First-principles data

| Formula | Symmetry | Case | Functional | Remark | Result |
|---|---|---|---|---|---|
| bixbyite In2O3 | - | Ga–O complex (Ga(In)–O(i)), charge +2, C1 symmetry | r2SCAN | - | ⟨d(O–O)⟩ over 2 O neighbors of the defect O 1.449 Å; total magnetic moment (spin contribution) 0 μ_B |
| InGaZnO4 in the amorphous phase | - | Ga atom (bonded to 4 O; 3.04 Å from the defect) at an O vacancy holding two H (charge 0; as two H on metals; the missing O was bonded to 1 Ga and 3 Zn; nearest metals Zn at 1.7 Å, Zn at 1.9 Å, Zn at 2.5 Å, Ga at 3.1 Å and In at 3.4 Å) | r2SCAN | such values missed their lab check; a learned potential made the glass; the sign means little, as η is near 1 | C_Q(⁷¹Ga) -18.0 MHz; ηQ 0.99 |
| wurtzite-structure AlN containing 25 at.% magnesium and 25 at.% germanium relative to total cations | - | stress-free, one quasi-random Al24Mg12Ge12N48 cell | r2SCAN+rVV10 | - | average Bader charge of Al 2.50 e; average Bader charge of Mg 1.70 e; average Bader charge of Ge 2.05 e; average Bader charge of N -2.19 e |
| LaAlO3 glass | - | reaction La-O + HF → La-F + H-O of one molecule with one La-O bond, mean over 3 typical bonds | rev-vdW-DF2 on r2SCAN+rVV10 geometries | the same calculation in r2SCAN+rVV10 missed its lab check on reaction energies; a learned potential made the glass; the search is unsure in glasses with a metal; many such bonds gave no path | ΔE_rxn (vs. free molecule + empty glass, negative = favourable) -0.79 eV |
| gas-phase ion-pair formation e⁻ + ScMe2(OH) → ScMe(OH)⁺ + CH3⁻ + e⁻ | - | - | ωB97M-V//ωB97X-D3(BJ) | not checked against measurements | reaction threshold energy from thermochemistry at 0 K 8.90 eV |
| Cu2O(100) with 5.6 bridging OH per nm² (a model of copper's native oxide) | - | reaction C3H9OSi* + H2 → C3H10OSi + H* at a full inhibitor layer of (dimethylamino)trimethylsilane (bound by SiMe3(NMe2) + H* → SiC3H9* + C2H7N; 2.8 per nm²), 1.43 nm² cell | rev-vdW-DF2//r2SCAN+rVV10 | r2SCAN+rVV10 missed its lab check on layers' densities and losses | reaction energy to the fully separated products, referenced to the separated reactants 0.37 eV |
| amorphous Ga-Zn oxide (Ga:Zn = 1:5) | - | O atom (neighbours Zn at 1.83 Å (which has 3 O), Zn at 1.93 Å (4 O), Zn at 1.94 Å (4 O); 3.13 Å from the defect) at an O vacancy (charge +1; the missing O was bonded to 1 Ga and 3 Zn; nearest metals Ga at 1.7 Å, Zn at 1.9 Å, Zn at 2.5 Å, Zn at 2.7 Å and Ga at 3.2 Å) | LAK on r2SCAN geometries | a learned potential made the glass; this form is never the stable one in HSE06 | local s spin magnetization inside the PAW sphere 0.006 electrons; spin-up minus spin-down p occupancy of the atom's PAW sphere 0.079 electrons |
| beta-Ga2O3 | C2/m, No. 12 | Be–H complex (Be(Ga)–H(i)), charge +1, at a 4-fold site of Ga, C1 symmetry, local vibrational mode: the 2nd highest of 3, a bend or wag of H across its bond to O | r2SCAN | - | proportion of the vibrational mode's kinetic energy localised on the hydrogen of the defect 0.87; proportion of the vibrational mode's kinetic energy localised on the beryllium of the defect 0.08; fraction of the mode's kinetic energy on one O atom 0.97 Å from the defect H atom 0.03 |
| amorphous SiO2 with 4.1 OH groups/nm² | - | C atom (in a molecule with no bond to the surface; bonded to 3 H and C; one of 3 alike) of intact adsorbed tBuCOOH, coverage 0.69 per nm² | r2SCAN+rVV10 | one small patch, and a learned potential made the glass; the surface is metastable, as it has a lower form | r(C-H) 1.09 Å; internuclear distance of the carbon-carbon bond 1.54 Å; z − z(top heavy atom of the adsorbate-free surface) 1.2 Å |
| solid W(C8H10)(CO)3 (C8H10 has SMILES Cc1cccc(C)c1) | - | molecular crystal, space group P21/m, 2 formula units per primitive cell, hypothetical packing copied from the Cr analogue | rev-vdW-DF2 | - | ρ_calc 2.305 g/cm3; unique-axis cell parameter 12.840 Å; Γ-point frequency of the lowest optical branch 24 cm⁻¹ |
| Hf2PdSb3 | P-4m2 | r2SCAN structure | PBEsol | - | Fermi velocity averaged over the Fermi surface 5.81 ×10⁵ m/s |
| antipolar orthorhombic (Pbca) Hf0.5Zr0.5O2 with Al on 12.5% of the cation sites and Nb on 12.5% of the cation sites | - | stress-free, one quasi-random Hf12Zr12Al4Nb4O64 cell | r2SCAN | not checked against measurements | shortest lattice parameter of the pseudocubic cell 4.960 Å; pseudocubic lattice parameter bpc, with apc ≤ bpc ≤ cpc 5.037 Å; longest pseudocubic lattice constant 5.185 Å |
| reaction [Cd(H2O)7]²⁺ + F⁻ ⇌ [CdF(H2O)5]⁺ + 2 H2O in aqueous solution | - | - | r2SCAN-D4/SMD//B3LYP-D4 with 12 explicit outer waters | the same calculation in ωB97M-V/SMD missed its lab check; the method's mean absolute error on like measurements is 1.9 log units | base-10 logarithm of the binding constant K at 25 °C 2.3 |
| pristine Al(111) | - | Cl atom (in Cl2MoO; bonded to Mo) of the adsorbed product of the step MoO2Cl2 → MoOCl2* + O*, coverage 0.91 per nm² | RPBE ΔSCF on r2SCAN+rVV10 geometries | its lab check passed, but had no case like this; the product may have lower forms | Fermi-referenced Cl 2p3/2 XPS binding energy calibrated to a single measured peak 198.12 eV |
| bare Si(001) slab with the (2×1) reconstruction | - | band of the antisymmetric deformation of SiH3 bonded to C (mixed with the umbrella of SiH3 bonded to C; 2 modes per cell) at the reacting site after the step SiH4(g) → SiH3* + H* (at the two atoms of one dimer (bare Si and bare C)), 2.4 nm² cell | rev-vdW-DF2 | not checked against measurements; the product may have lower forms | surface-normal component of the infrared intensity per cell 0.0 km/mol |
| reaction CoH(PF3)4(g) + 3 SiH2Cl2(g) → CoSi(s) + 2 SiHCl3(g) + 4 PF3(g) + 5/2 H2(g) | - | - | ωB97M(2) with measured sublimation enthalpies and rev-vdW-DF2's formation energy of the solid | the same calculation in ωB97M-V missed its lab check | ΔH_rxn(298 K) 2.60 eV |